Relaxed structures from a DFT study of Cd in place of Zn at the 180° domain wall on (21-30) in wurtzite ZnO

They can include metastable forms and reference structures, such as a clean host or a free molecule. Learned potentials proposed many of the starting structures, and made any amorphous part.

The defect with the wall at one place (CdO108Zn107), relaxed in r2SCAN+rVV10:
216
Lattice="10.3901 0 0 0 8.5351 0 -0.0003 3.0373 28.6637" pbc="T T T"
O 2.862 0.241 0.396
O 8.053 0.245 0.401
Zn 4.89 0.258 0.407
Zn 10.08 0.259 0.422
Zn 2.293 2.048 0.764
O 0.265 2.067 0.765
O 5.456 2.068 0.759
Zn 7.484 2.052 0.766
O 2.858 5.737 1.466
Zn 4.883 5.744 1.481
O 8.051 5.739 1.468
Zn 10.076 5.745 1.488
O 0.284 7.566 1.81
Zn 2.256 7.557 1.789
O 5.476 7.567 1.803
Zn 7.448 7.559 1.791
O 2.877 2.686 2.509
Zn 4.848 2.688 2.503
O 8.072 2.687 2.51
Zn 10.043 2.689 2.506
Zn 2.252 4.513 2.85
O 0.281 4.511 2.865
O 5.475 4.512 2.862
Zn 7.445 4.513 2.852
O 2.874 8.175 3.556
Zn 4.842 8.181 3.562
O 8.068 8.176 3.557
Zn 10.037 8.181 3.566
O 0.277 1.47 3.916
Zn 2.247 1.464 3.914
O 5.471 1.47 3.914
Zn 7.441 1.465 3.914
O 2.874 5.123 4.613
Zn 4.843 5.125 4.619
O 8.068 5.124 4.614
Zn 10.037 5.126 4.62
O 0.277 6.953 4.96
Zn 2.248 6.952 4.957
O 5.471 6.954 4.961
Zn 7.442 6.952 4.958
O 2.874 2.075 5.672
Zn 4.845 2.077 5.675
O 8.068 2.075 5.673
Zn 10.04 2.077 5.675
O 0.277 3.905 6.018
Zn 2.245 3.903 6.012
O 5.471 3.905 6.019
Zn 7.44 3.903 6.013
O 2.874 7.559 6.717
Zn 4.843 7.565 6.718
O 8.068 7.56 6.717
Zn 10.038 7.566 6.715
Zn 2.245 0.848 7.07
Zn 7.44 0.849 7.071
O 0.276 0.853 7.075
O 5.471 0.854 7.078
O 2.878 4.517 7.77
Zn 4.849 4.515 7.782
O 8.072 4.517 7.771
Zn 10.043 4.516 7.779
O 0.281 6.342 8.116
Zn 2.251 6.34 8.128
O 5.474 6.343 8.123
Zn 7.444 6.341 8.127
O 2.88 1.46 8.831
Zn 4.853 1.47 8.845
O 8.074 1.462 8.831
Zn 10.047 1.47 8.841
Zn 2.287 3.283 9.148
O 0.263 3.288 9.159
O 5.454 3.29 9.167
Zn 7.479 3.285 9.15
O 2.861 6.96 9.871
Zn 4.889 6.979 9.867
O 8.051 6.964 9.869
Zn 10.079 6.983 9.855
O 0.265 8.785 10.232
Zn 2.292 8.769 10.226
O 5.456 8.786 10.24
Zn 7.484 8.773 10.227
Zn 0.297 3.908 11.018
O 2.326 3.894 11.015
Zn 5.493 3.909 11.028
O 7.52 3.896 11.015
Zn 2.9 5.7 11.376
O 4.926 5.721 11.374
Zn 8.091 5.705 11.374
O 10.118 5.719 11.352
Zn 0.302 9.398 12.096
O 2.329 9.389 12.088
Zn 5.499 9.398 12.105
O 7.523 9.392 12.088
Zn 2.931 2.675 12.409
O 4.904 2.686 12.426
Zn 8.124 2.678 12.411
O 10.097 2.683 12.41
Zn 0.344 6.345 13.085
O 2.314 6.34 13.12
Zn 5.534 6.341 13.117
O 7.503 6.34 13.117
Zn 2.938 8.166 13.473
O 4.909 8.164 13.486
Zn 8.128 8.165 13.471
O 10.1 8.158 13.469
Zn 0.34 3.296 14.171
O 2.311 3.291 14.178
Zn 5.54 3.297 14.187
O 7.509 3.294 14.18
Zn 2.938 5.117 14.527
O 4.907 5.123 14.529
Zn 8.138 5.121 14.525
O 10.107 5.127 14.485
Zn 0.347 8.761 15.224
O 2.316 8.77 15.24
Zn 5.541 8.776 15.245
O 7.51 8.772 15.236
O 10.105 2.048 15.549
Zn 2.938 2.066 15.578
O 4.909 2.069 15.584
Zn 8.134 2.067 15.581
Zn 0.348 5.744 16.234
O 2.32 5.727 16.293
Zn 5.536 5.743 16.281
O 7.502 5.746 16.273
Zn 8.143 7.562 16.648
Zn 2.935 7.559 16.655
O 4.905 7.564 16.652
O 10.117 7.562 16.651
Zn 0.349 2.663 17.3
O 2.322 2.683 17.344
Zn 5.535 2.665 17.349
O 7.501 2.659 17.343
O 10.042 4.465 17.525
Zn 2.989 4.503 17.677
O 4.96 4.51 17.695
Zn 8.086 4.502 17.674
Zn 0.344 8.214 18.401
O 2.317 8.168 18.419
Zn 5.54 8.179 18.405
O 7.506 8.179 18.398
Zn 2.929 10.006 18.766
O 4.9 10 18.767
Zn 8.146 10.003 18.764
O 10.118 10.045 18.76
Cd 0.328 5.111 19.468
O 2.502 5.115 19.468
Zn 5.546 5.116 19.472
O 7.544 5.114 19.47
Zn 2.988 6.975 19.83
O 4.96 6.96 19.83
Zn 8.088 6.977 19.835
O 10.045 7.126 19.862
O 2.315 10.601 20.536
Zn 5.536 10.582 20.531
O 7.503 10.574 20.529
Zn 0.339 10.557 20.558
Zn 2.987 3.878 20.903
O 4.959 3.89 20.892
Zn 8.087 3.874 20.908
O 10.043 3.785 21.026
O 2.321 7.549 21.587
Zn 0.348 7.568 21.629
Zn 5.535 7.558 21.61
O 7.5 7.554 21.615
Zn 2.934 9.383 21.952
O 4.904 9.385 21.953
Zn 8.139 9.381 21.955
O 10.106 9.381 21.994
O 2.32 4.496 22.645
Zn 0.347 4.483 22.706
Zn 5.535 4.507 22.664
O 7.501 4.507 22.67
Zn 2.934 6.329 23.001
O 4.904 6.333 23.007
Zn 8.143 6.33 23.006
O 10.116 6.322 23.012
Zn 0.341 9.998 23.743
O 2.314 9.989 23.714
Zn 5.536 9.993 23.713
O 7.507 9.993 23.714
Zn 2.941 3.282 24.061
O 4.909 3.285 24.064
Zn 8.138 3.284 24.064
O 10.104 3.28 24.114
Zn 0.342 6.943 24.773
O 2.313 6.938 24.761
Zn 5.541 6.945 24.762
O 7.511 6.94 24.765
Zn 2.944 8.762 25.113
O 4.913 8.77 25.118
Zn 8.136 8.767 25.114
O 10.105 8.764 25.135
O 2.314 3.899 25.818
Zn 5.533 3.897 25.827
O 7.503 3.899 25.822
Zn 0.343 3.9 25.861
Zn 2.94 5.723 26.176
O 4.91 5.725 26.169
Zn 8.131 5.722 26.179
O 10.102 5.727 26.182
Zn 0.336 9.385 26.897
O 2.309 9.376 26.872
Zn 5.531 9.386 26.886
O 7.503 9.38 26.876
Zn 2.906 11.198 27.196
O 4.929 11.207 27.212
Zn 8.098 11.202 27.201
O 10.124 11.202 27.231
O 2.328 6.342 27.919
O 7.522 6.345 27.921
Zn 0.3 6.364 27.924
Zn 5.495 6.361 27.914
Zn 2.898 8.152 28.269
O 4.925 8.168 28.28
Zn 8.092 8.155 28.271
O 10.119 8.168 28.29

The defect with the wall at one place (CdO108Zn107), relaxed in r2SCAN+rVV10:
216
Lattice="10.3901 0 0 0 8.5351 0 -0.0003 3.0373 28.6637" pbc="T T T"
O 2.865 0.242 0.382
O 8.059 0.239 0.382
Zn 4.892 0.256 0.396
Zn 10.088 0.255 0.386
Zn 7.486 2.046 0.743
O 0.267 2.066 0.72
Zn 2.295 2.051 0.742
O 5.46 2.067 0.742
O 2.862 5.738 1.454
Zn 4.886 5.744 1.472
O 8.056 5.735 1.455
Zn 10.082 5.744 1.463
O 0.288 7.565 1.778
Zn 2.26 7.559 1.777
O 5.481 7.567 1.793
Zn 7.454 7.556 1.776
O 2.882 2.686 2.485
Zn 4.85 2.688 2.484
O 8.07 2.686 2.488
Zn 10.04 2.692 2.452
O 0.284 4.505 2.837
Zn 2.257 4.511 2.838
Zn 7.446 4.512 2.84
O 5.476 4.511 2.853
O 2.876 8.175 3.546
O 8.072 8.172 3.544
Zn 10.043 8.178 3.538
Zn 4.845 8.179 3.553
O 0.278 1.473 3.852
Zn 2.246 1.467 3.892
O 5.476 1.47 3.896
Zn 7.446 1.463 3.894
O 2.874 5.119 4.603
Zn 4.842 5.123 4.611
O 8.068 5.117 4.607
Zn 10.037 5.108 4.591
O 0.279 6.93 4.916
Zn 2.249 6.95 4.947
Zn 7.446 6.948 4.945
O 5.475 6.951 4.951
O 2.881 2.093 5.64
Zn 4.846 2.09 5.647
Zn 10.036 2.091 5.601
O 8.064 2.074 5.66
O 0.266 3.909 6.019
Zn 2.241 3.909 6.015
O 5.477 3.911 6.019
Zn 7.447 3.905 6.022
O 2.882 7.543 6.71
Zn 4.848 7.548 6.715
Zn 10.035 7.546 6.667
O 8.062 7.566 6.711
O 0.341 0.813 6.892
Zn 2.296 0.85 7.042
Zn 7.395 0.85 7.044
O 5.423 0.857 7.062
O 2.876 4.527 7.764
Zn 4.843 4.527 7.771
O 8.065 4.516 7.785
Zn 10.038 4.561 7.768
O 5.482 6.348 8.133
O 0.265 6.393 8.127
Zn 2.237 6.35 8.13
Zn 7.453 6.355 8.133
O 2.84 1.463 8.837
Zn 4.838 1.464 8.838
O 7.88 1.463 8.836
Cd 10.053 1.461 8.833
Zn 2.293 3.325 9.201
O 5.423 3.308 9.196
Zn 7.395 3.324 9.197
O 0.336 3.474 9.229
O 2.879 6.924 9.895
Zn 4.846 6.931 9.897
Zn 10.043 6.908 9.924
O 8.068 6.95 9.902
Zn 2.294 8.76 10.274
O 5.424 8.773 10.258
Zn 7.396 8.761 10.271
O 0.339 8.671 10.392
O 2.882 3.903 10.98
Zn 4.848 3.906 10.976
O 8.062 3.899 10.954
Zn 10.036 3.918 10.997
Zn 2.244 5.73 11.321
O 5.479 5.734 11.319
Zn 7.449 5.732 11.319
O 0.277 5.731 11.36
O 2.882 9.392 12.035
Zn 4.848 9.391 12.031
O 8.064 9.38 12.012
Zn 10.037 9.369 12.073
O 0.268 2.672 12.38
Zn 2.241 2.679 12.373
O 5.479 2.683 12.373
Zn 7.449 2.678 12.367
O 2.878 6.342 13.08
Zn 4.849 6.342 13.079
O 8.07 6.338 13.081
Zn 10.043 6.347 13.109
Zn 2.247 8.168 13.43
O 5.476 8.169 13.43
Zn 7.443 8.166 13.428
O 0.28 8.165 13.48
O 2.873 3.289 14.131
Zn 4.843 3.294 14.129
O 8.072 3.286 14.127
Zn 10.043 3.293 14.14
O 0.28 5.114 14.501
Zn 2.249 5.116 14.48
O 5.472 5.119 14.484
Zn 7.441 5.111 14.48
O 2.882 8.783 15.188
Zn 4.852 8.781 15.193
O 8.071 8.783 15.184
Zn 10.042 8.785 15.228
O 0.283 2.076 15.549
Zn 2.254 2.071 15.545
O 5.476 2.074 15.536
Zn 7.446 2.072 15.543
O 2.882 5.728 16.242
O 8.076 5.725 16.239
Zn 4.855 5.735 16.253
Zn 10.05 5.734 16.264
Zn 7.48 7.546 16.563
O 0.262 7.551 16.598
Zn 2.287 7.55 16.567
O 5.456 7.555 16.578
O 2.864 2.692 17.288
Zn 4.891 2.709 17.281
O 8.057 2.689 17.286
Zn 10.086 2.712 17.291
Zn 2.295 4.502 17.637
O 5.461 4.517 17.647
Zn 7.488 4.5 17.636
O 0.267 4.516 17.657
O 2.334 8.164 18.431
Zn 5.496 8.178 18.438
O 7.525 8.161 18.427
Zn 0.307 8.179 18.453
Zn 2.903 9.972 18.796
O 4.931 9.989 18.79
Zn 8.094 9.967 18.795
O 10.122 9.988 18.796
Zn 0.311 5.13 19.519
O 2.336 5.123 19.498
Zn 5.504 5.128 19.512
O 7.529 5.121 19.496
Zn 2.939 6.943 19.822
Zn 8.131 6.941 19.819
O 4.911 6.951 19.834
O 10.103 6.95 19.84
Zn 0.344 10.609 20.537
O 2.315 10.606 20.541
Zn 5.54 10.608 20.534
O 7.51 10.605 20.539
Zn 2.942 3.898 20.882
O 4.912 3.896 20.893
Zn 8.136 3.897 20.88
O 10.106 3.896 20.895
Zn 0.35 7.565 21.597
O 2.319 7.56 21.588
Zn 5.545 7.564 21.593
O 7.514 7.559 21.586
Zn 2.946 9.384 21.945
O 4.916 9.389 21.945
Zn 8.141 9.383 21.944
O 10.111 9.389 21.947
O 2.319 4.508 22.645
O 7.513 4.507 22.644
Zn 0.35 4.51 22.651
Zn 5.545 4.509 22.65
Zn 2.945 6.336 22.988
O 4.917 6.338 22.991
Zn 8.139 6.335 22.988
O 10.11 6.337 22.991
Zn 0.347 9.996 23.706
O 2.319 9.994 23.703
Zn 5.542 9.995 23.706
O 7.514 9.993 23.703
Zn 2.947 3.287 24.044
Zn 8.142 3.286 24.043
O 10.111 3.289 24.049
O 4.916 3.289 24.05
Zn 0.349 6.95 24.746
O 2.319 6.944 24.748
Zn 5.544 6.949 24.749
O 7.513 6.943 24.748
Zn 2.947 8.768 25.101
O 4.916 8.773 25.108
Zn 8.142 8.767 25.101
O 10.111 8.772 25.106
Zn 0.344 3.899 25.81
O 2.315 3.901 25.801
Zn 5.538 3.898 25.813
O 7.509 3.9 25.8
O 10.106 5.726 26.147
Zn 2.943 5.724 26.157
O 4.913 5.726 26.154
Zn 8.136 5.723 26.159
Zn 0.34 9.389 26.872
O 2.312 9.38 26.861
Zn 5.534 9.388 26.876
O 7.506 9.378 26.861
Zn 2.907 11.203 27.181
O 4.933 11.209 27.198
Zn 8.1 11.201 27.179
O 10.124 11.207 27.19
O 2.335 6.347 27.899
O 7.525 6.342 27.902
Zn 0.308 6.367 27.885
Zn 5.497 6.363 27.898
Zn 2.902 8.156 28.258
O 4.931 8.17 28.27
Zn 8.094 8.152 28.257
O 10.121 8.169 28.263

The defect with the wall at one place (CdO108Zn107), relaxed in r2SCAN+rVV10:
216
Lattice="10.3901 0 0 0 8.5351 0 -0.0003 3.0373 28.6637" pbc="T T T"
O 2.864 0.243 0.386
O 8.058 0.244 0.388
Zn 4.892 0.258 0.398
Zn 10.086 0.259 0.398
Zn 2.295 2.05 0.755
Zn 7.488 2.05 0.756
O 0.267 2.067 0.75
O 5.46 2.067 0.751
O 2.862 5.738 1.456
Zn 4.886 5.744 1.472
O 8.055 5.738 1.457
Zn 10.081 5.745 1.47
O 0.287 7.567 1.79
Zn 2.26 7.558 1.779
O 5.481 7.567 1.793
Zn 7.453 7.558 1.78
O 2.882 2.686 2.499
Zn 4.852 2.687 2.494
O 8.076 2.686 2.5
Zn 10.047 2.688 2.492
O 0.285 4.511 2.845
Zn 2.256 4.513 2.84
Zn 7.45 4.513 2.84
O 5.479 4.511 2.851
O 2.878 8.174 3.546
O 8.072 8.174 3.546
Zn 10.042 8.179 3.549
Zn 4.847 8.179 3.553
O 0.282 1.467 3.899
Zn 2.252 1.462 3.904
O 5.476 1.468 3.905
Zn 7.446 1.463 3.905
O 2.879 5.124 4.601
Zn 4.848 5.125 4.608
O 8.073 5.124 4.602
Zn 10.042 5.128 4.599
O 0.282 6.953 4.947
Zn 2.254 6.951 4.949
Zn 7.447 6.952 4.95
O 5.476 6.953 4.953
O 2.88 2.072 5.662
Zn 4.851 2.073 5.666
O 8.074 2.073 5.663
Zn 10.046 2.073 5.659
O 0.284 3.902 5.988
Zn 2.252 3.901 5.999
O 5.477 3.903 6.005
Zn 7.445 3.901 5.999
O 2.879 7.558 6.71
Zn 4.849 7.564 6.712
O 8.074 7.558 6.711
Zn 10.044 7.565 6.704
Zn 2.249 0.847 7.062
Zn 7.449 0.849 7.066
O 0.28 0.852 7.061
O 5.48 0.852 7.068
Zn 10.045 4.514 7.743
O 2.888 4.516 7.754
Zn 4.857 4.514 7.767
O 8.075 4.515 7.757
O 0.285 6.334 8.101
Zn 2.255 6.336 8.119
O 5.479 6.341 8.118
Zn 7.45 6.339 8.122
O 2.891 1.457 8.82
Zn 4.863 1.466 8.836
O 8.079 1.462 8.83
Zn 10.054 1.471 8.831
O 0.282 3.291 9.113
Zn 2.304 3.283 9.135
Zn 7.482 3.288 9.141
O 5.455 3.29 9.156
Zn 10.084 6.966 9.843
O 2.86 6.948 9.867
Zn 4.886 6.97 9.862
O 8.06 6.959 9.864
O 0.285 8.764 10.194
Zn 2.308 8.764 10.213
O 5.455 8.778 10.231
Zn 7.485 8.767 10.222
Zn 0.295 3.932 10.96
O 2.329 3.892 11.007
Zn 5.491 3.923 11.013
O 7.51 3.919 10.999
Zn 2.888 5.703 11.387
O 4.914 5.726 11.382
Zn 8.098 5.714 11.385
O 10.13 5.734 11.377
Zn 0.3 9.377 12.051
O 2.333 9.392 12.077
Zn 5.493 9.378 12.101
O 7.509 9.372 12.087
O 10.029 2.642 12.236
Zn 2.976 2.67 12.38
O 4.949 2.684 12.415
Zn 8.073 2.672 12.383
O 2.309 6.34 13.137
Zn 0.337 6.39 13.114
Zn 5.531 6.353 13.118
O 7.497 6.355 13.119
Zn 2.919 8.178 13.482
O 4.89 8.168 13.495
Zn 8.136 8.175 13.486
O 10.108 8.215 13.489
Cd 0.324 3.29 14.18
O 2.497 3.287 14.182
Zn 5.543 3.293 14.193
O 7.538 3.289 14.189
Zn 2.983 5.144 14.548
O 4.955 5.134 14.549
Zn 8.084 5.148 14.555
O 10.04 5.301 14.579
Zn 0.337 8.734 15.284
O 7.497 8.747 15.254
O 2.31 8.773 15.257
Zn 5.532 8.756 15.257
Zn 8.082 2.05 15.625
Zn 2.979 2.052 15.618
O 4.952 2.064 15.611
O 10.039 1.964 15.741
Zn 0.343 5.741 16.346
O 2.316 5.722 16.305
Zn 5.53 5.73 16.328
O 7.496 5.727 16.334
Zn 2.929 7.555 16.671
O 4.899 7.556 16.674
Zn 8.134 7.554 16.676
O 10.101 7.554 16.714
Zn 0.341 2.657 17.423
O 2.315 2.668 17.365
Zn 5.53 2.68 17.384
O 7.496 2.679 17.391
Zn 2.93 4.502 17.718
O 4.9 4.506 17.726
Zn 8.138 4.503 17.725
O 10.111 4.497 17.73
O 2.311 8.163 18.432
Zn 5.532 8.166 18.43
O 7.502 8.167 18.434
Zn 0.338 8.171 18.459
Zn 2.935 9.992 18.786
O 4.904 9.993 18.787
Zn 8.132 9.993 18.79
O 10.1 9.988 18.833
Zn 0.338 5.116 19.492
O 2.31 5.115 19.479
Zn 5.537 5.117 19.482
O 7.508 5.116 19.484
Zn 2.938 6.941 19.836
O 4.909 6.944 19.837
Zn 8.13 6.945 19.837
O 10.102 6.939 19.852
O 2.315 10.604 20.546
Zn 5.534 10.603 20.544
O 7.504 10.604 20.549
Zn 0.344 10.607 20.576
Zn 2.94 3.899 20.887
O 4.91 3.898 20.889
Zn 8.132 3.897 20.89
O 10.103 3.9 20.9
Zn 0.341 7.555 21.605
O 2.313 7.555 21.595
Zn 5.536 7.556 21.594
O 7.507 7.555 21.597
Zn 2.94 9.381 21.95
O 4.91 9.383 21.951
Zn 8.133 9.382 21.951
O 10.104 9.379 21.968
O 2.314 4.508 22.646
Zn 5.537 4.508 22.647
O 7.508 4.508 22.649
Zn 0.343 4.511 22.656
Zn 2.941 6.335 23
O 4.911 6.335 23
Zn 8.134 6.335 23.001
O 10.105 6.335 23.009
Zn 0.343 9.994 23.723
O 2.315 9.993 23.709
Zn 5.537 9.994 23.71
O 7.508 9.993 23.711
Zn 2.943 3.286 24.046
Zn 8.137 3.286 24.048
O 4.912 3.288 24.051
O 10.107 3.289 24.057
Zn 0.344 6.948 24.763
O 2.315 6.943 24.758
Zn 5.539 6.947 24.757
O 7.509 6.943 24.76
Zn 2.944 8.767 25.108
O 4.913 8.772 25.113
Zn 8.138 8.767 25.109
O 10.107 8.771 25.121
Zn 0.34 3.899 25.818
O 2.311 3.9 25.805
Zn 5.535 3.898 25.814
O 7.506 3.9 25.806
Zn 2.939 5.722 26.168
O 4.909 5.724 26.162
Zn 8.133 5.722 26.169
O 10.104 5.724 26.165
Zn 0.337 9.39 26.885
O 2.31 9.381 26.868
Zn 5.531 9.389 26.88
O 7.504 9.381 26.869
Zn 2.905 11.204 27.185
O 4.93 11.21 27.201
Zn 8.099 11.204 27.186
O 10.124 11.21 27.203
O 2.33 6.343 27.91
O 7.524 6.343 27.911
Zn 0.302 6.361 27.907
Zn 5.496 6.36 27.906
Zn 2.9 8.153 28.261
O 4.927 8.168 28.272
Zn 8.092 8.153 28.261
O 10.12 8.167 28.272

The defect with the wall at one place (CdO108Zn107), relaxed in r2SCAN+rVV10:
216
Lattice="10.3901 0 0 0 8.5351 0 -0.0003 3.0373 28.6637" pbc="T T T"
O 2.862 0.243 0.387
O 8.056 0.244 0.387
Zn 4.889 0.258 0.398
Zn 10.084 0.259 0.399
O 0.264 2.068 0.748
O 5.458 2.068 0.748
Zn 2.292 2.05 0.753
Zn 7.485 2.05 0.752
O 2.859 5.738 1.458
Zn 4.884 5.744 1.473
O 8.053 5.738 1.456
Zn 10.078 5.745 1.472
O 0.284 7.566 1.792
Zn 2.257 7.558 1.78
O 5.478 7.567 1.793
Zn 7.45 7.558 1.779
O 2.878 2.687 2.496
Zn 4.848 2.69 2.49
O 8.073 2.688 2.495
Zn 10.043 2.69 2.489
O 0.282 4.512 2.848
Zn 2.253 4.514 2.843
Zn 7.447 4.514 2.841
O 5.476 4.512 2.853
O 2.874 8.173 3.547
O 8.069 8.174 3.546
Zn 4.843 8.178 3.554
Zn 10.039 8.178 3.551
O 0.278 1.467 3.894
Zn 2.247 1.463 3.899
O 5.472 1.469 3.899
Zn 7.442 1.464 3.898
O 2.875 5.124 4.606
Zn 4.843 5.128 4.609
O 8.069 5.126 4.602
Zn 10.038 5.129 4.602
O 0.278 6.954 4.951
Zn 2.25 6.952 4.953
O 5.472 6.955 4.955
Zn 7.444 6.954 4.95
O 2.876 2.074 5.655
Zn 4.846 2.076 5.657
O 8.069 2.077 5.654
Zn 10.04 2.074 5.651
O 0.28 3.901 5.992
Zn 2.25 3.901 6.008
O 5.471 3.904 6.008
Zn 7.44 3.903 6.001
O 2.875 7.559 6.716
Zn 4.847 7.564 6.717
O 8.07 7.562 6.712
Zn 10.042 7.564 6.713
O 0.277 0.856 7.054
Zn 2.246 0.854 7.056
O 5.475 0.857 7.061
Zn 7.444 0.855 7.057
Zn 10.039 4.516 7.74
O 2.873 4.508 7.766
Zn 4.841 4.519 7.762
O 8.07 4.515 7.757
O 0.277 6.335 8.11
Zn 2.246 6.333 8.116
O 5.472 6.342 8.121
Zn 7.441 6.338 8.113
O 2.88 1.467 8.813
Zn 4.851 1.467 8.823
O 8.077 1.471 8.816
Zn 10.05 1.465 8.822
O 0.284 3.297 9.14
Zn 2.255 3.291 9.184
O 5.472 3.295 9.163
Zn 7.44 3.294 9.161
O 2.878 6.932 9.882
Zn 10.051 6.943 9.878
Zn 4.85 6.957 9.886
O 8.078 6.954 9.871
O 0.282 8.755 10.178
Zn 2.304 8.762 10.192
O 5.45 8.778 10.212
Zn 7.479 8.776 10.197
O 2.882 3.902 10.925
Zn 4.916 3.937 10.913
O 8.013 3.937 10.907
Zn 10.041 3.954 10.856
O 0.264 5.736 11.29
Zn 2.298 5.706 11.286
Zn 7.474 5.749 11.277
O 5.445 5.753 11.294
Zn 0.303 9.373 12.033
O 2.338 9.379 12.061
Zn 5.495 9.38 12.08
O 7.513 9.369 12.066
O 10.056 2.623 12.268
Zn 2.966 2.633 12.42
O 4.994 2.68 12.421
Zn 8.046 2.66 12.404
O 2.33 6.335 13.148
Zn 0.303 6.39 13.143
O 7.516 6.362 13.136
Zn 5.497 6.362 13.159
Zn 2.917 8.166 13.473
O 4.89 8.179 13.488
Zn 8.138 8.176 13.473
O 10.112 8.216 13.483
Cd 0.33 3.29 14.186
O 2.504 3.28 14.189
Zn 5.547 3.291 14.19
O 7.542 3.289 14.192
Zn 2.981 5.141 14.544
Zn 8.083 5.151 14.55
O 4.953 5.129 14.557
O 10.04 5.296 14.59
O 7.502 8.752 15.246
Zn 0.341 8.737 15.279
O 2.314 8.772 15.251
Zn 5.538 8.762 15.253
Zn 2.986 2.044 15.629
Zn 8.089 2.049 15.629
O 4.958 2.066 15.615
O 10.044 1.963 15.748
O 2.321 5.718 16.307
Zn 5.535 5.73 16.336
O 7.499 5.726 16.335
Zn 0.349 5.742 16.355
Zn 2.932 7.553 16.665
O 4.903 7.559 16.667
Zn 8.137 7.555 16.668
O 10.104 7.555 16.71
Zn 0.345 2.657 17.428
O 2.319 2.667 17.369
Zn 5.535 2.68 17.387
O 7.501 2.68 17.392
Zn 2.933 4.5 17.721
O 4.903 4.506 17.73
Zn 8.142 4.504 17.726
O 10.115 4.496 17.734
O 2.314 8.162 18.428
Zn 5.535 8.166 18.426
O 7.506 8.166 18.428
Zn 0.341 8.171 18.456
Zn 2.938 9.988 18.789
O 4.907 9.991 18.788
Zn 8.135 9.991 18.79
O 10.103 9.986 18.836
Zn 0.341 5.115 19.495
O 2.312 5.114 19.481
Zn 5.54 5.117 19.485
O 7.511 5.116 19.485
Zn 2.941 6.942 19.834
O 4.912 6.945 19.834
Zn 8.133 6.946 19.833
O 10.104 6.939 19.85
O 2.317 10.603 20.547
Zn 5.536 10.602 20.545
O 7.506 10.603 20.549
Zn 0.346 10.606 20.579
Zn 2.942 3.898 20.888
O 4.912 3.897 20.89
Zn 8.134 3.896 20.89
O 10.105 3.899 20.902
Zn 0.342 7.555 21.604
O 2.314 7.554 21.593
Zn 5.538 7.556 21.592
O 7.508 7.555 21.594
Zn 2.942 9.38 21.951
O 4.912 9.382 21.951
Zn 8.134 9.382 21.952
O 10.105 9.378 21.97
O 2.315 4.508 22.647
Zn 5.538 4.508 22.648
O 7.509 4.508 22.649
Zn 0.344 4.51 22.657
Zn 2.941 6.335 22.999
O 4.912 6.335 22.998
Zn 8.135 6.335 22.999
O 10.106 6.335 23.008
Zn 0.343 9.994 23.724
O 2.315 9.992 23.71
Zn 5.537 9.993 23.711
O 7.508 9.993 23.711
Zn 2.943 3.286 24.047
Zn 8.137 3.286 24.048
O 4.912 3.288 24.052
O 10.107 3.288 24.058
Zn 0.344 6.948 24.762
O 2.314 6.943 24.757
Zn 5.539 6.948 24.755
O 7.509 6.943 24.757
Zn 2.944 8.767 25.109
O 4.912 8.771 25.114
Zn 8.137 8.767 25.109
O 10.106 8.77 25.122
Zn 0.34 3.899 25.819
O 2.311 3.9 25.805
Zn 5.534 3.898 25.815
O 7.505 3.9 25.806
Zn 2.938 5.722 26.167
O 4.908 5.725 26.16
Zn 8.133 5.723 26.167
O 10.103 5.724 26.164
Zn 0.336 9.39 26.886
O 2.309 9.38 26.868
Zn 5.53 9.389 26.881
O 7.502 9.381 26.868
Zn 2.903 11.203 27.186
O 4.928 11.21 27.201
Zn 8.098 11.204 27.186
O 10.123 11.21 27.203
O 2.328 6.344 27.909
O 7.522 6.344 27.908
Zn 0.3 6.362 27.906
Zn 5.494 6.362 27.903
Zn 2.897 8.153 28.262
O 4.925 8.168 28.272
Zn 8.091 8.153 28.261
O 10.119 8.167 28.273
